Calculated properties

molybdenum technetium silicide MoTc2Si2 (space group I4mm) by PBEsol → total magnetic moment per atom 0.0 μB per atom
RbNa2B3O6 (space group C2/c) by r2SCAN → total magnetic moment per atom 0.0 μB per atom
YB2C2 (space group Pbcn) by r2SCAN → total magnetic moment per atom 0.0 μB per atom
Lu-Ir-Ga compound Lu2Ir2Ga (space group Immm) by r²SCAN+rVV10 → total magnetic moment per atom 0.0 μB per atom
La4O4TeSe (space group P4/mmm) by r2SCAN → total magnetic moment per atom 0.0 μB per atom
AsOBr (space group P21/m) by r²SCAN+rVV10 → total magnetic moment per atom 0.0 μB per atom
Mg2PBr (space group R-3m) by r2SCAN → total magnetic moment per atom 0.0 μB per atom
Li-Mo-Zn compound Li2MoZn7 (space group Cmmm) by r2SCAN → total magnetic moment per atom 0.0 μB per atom
AgInHfBr6 (space group R3) by vdW-DF-cx → total magnetic moment per atom 0.0 μB per atom
neodymium antimonide NdSb2 (space group Cmce) by r²SCAN+rVV10 (remark: 4f moments left out) → total magnetic moment per atom 0.0 μB per atom
BaYAu2Si2 (space group P-3m1) by r2SCAN → total magnetic moment per atom 0.0 μB per atom
Mo2O6·H2O (space group P2_1) by r²SCAN+rVV10 → total magnetic moment per atom 0.0 μB per atom
HfZrSn2O8 (space group P2) by r2SCAN → total magnetic moment per atom 0.0 μB per atom
Cu3AsS4 (space group Pmn2_1) by r²SCAN+rVV10 → total magnetic moment per atom 0.0 μB per atom
Li-Tl-Pb compound Li4Tl3Pb (space group Im-3m) by r2SCAN → total magnetic moment per atom 0.0 μB per atom
InAlTeO6 (space group P312) by HSE06 → total magnetic moment per atom 0.0 μB per atom